Compound	Symmetry	Case	Theory	Result
B2 CoFe (110) surface	-	9.9-Å-thick slab	GGA-PBEsol	⟨d$_{NN}$⟩ 2.386 Å; separation of the film's two opposite outermost atomic planes 7.965 Å; minimum nearest-neighbour distance 2.327 Å
CoSi$_2$	-	(110) surface slab, ca. 11 Å thick, outermost silicon exchanged for copper	GGA-PBEsol	⟨d$_{NN}$⟩ 2.254 Å; thickness t measured between outermost atomic centres 9.315 Å; nearest-neighbor distance between a substituted site and the rest of the film 2.302 Å
RbAu$_4$In$_2$ (101) surface	I4/mcm, #140	15.1-Å-thick slab	GGA-PBEsol	⟨d$_{NN}$⟩ 2.826 Å; separation of the film's two opposite outermost atomic planes 14.15 Å; minimum nearest-neighbour distance 2.683 Å
ordered InTe$_{0.5}$S$_{0.5}$	-	2D sheet	GGA-PBE	⟨d$_{NN}$⟩ 2.635 Å; thickness t measured between outermost atomic centres 5.846 Å; cell length a 4.143 Å; length of lattice vector b 7.112 Å; average distance between Te and its 3 nearest neighbours 2.848 Å; average distance between S and its 3 nearest neighbours 2.577 Å
AlB2-type YB$_2$ (11$\bar{2}$0) surface	-	9.8-Å-thick slab	GGA-PBEsol	⟨d$_{NN}$⟩ 2.047 Å; separation of the film's two opposite outermost atomic planes 8.486 Å; minimum nearest-neighbour distance 1.642 Å
zinc-blende HgSe	F-43m	(110) surface, 4.4 Å film	GGA-PBE	⟨d$_{NN}$⟩ 2.614 Å; separation of the film's two opposite outermost atomic planes 2.625 Å; minimum nearest-neighbour distance 2.614 Å
ordered Ge$_{0.25}$Si$_{0.75}$O$_2$ (010) surface	Immm, #71	9.0-Å-thick slab	GGA-PBEsol	⟨d$_{NN}$⟩ 1.749 Å; separation of the film's two opposite outermost atomic planes 8.397 Å; minimum nearest-neighbour distance 1.678 Å
TiPdSi$_2$ (010) surface	Pmn2$_1$, #31	11.4-Å-thick slab	GGA-PBEsol	⟨d$_{NN}$⟩ 2.490 Å; separation of the film's two opposite outermost atomic planes 9.869 Å; minimum nearest-neighbour distance 2.404 Å